[DFT (r2SCAN)] MgCaTe2 [No. 123]: hole mass (harmonic mean over directions) = 0.302 m_e
[hybrid DFT (HSE06)] YTiIrZn [No. 216], lattice fixed to that of YScIrZn: calculated band gap = 0.00 eV